Simulation summary

At the r2SCAN level, Mg4Ir2GeSi in P-6m2, hexagonal shows a real part of the relative permittivity at 633 nm of 2.2 and an imaginary part of the dielectric function at 633 nm of 13.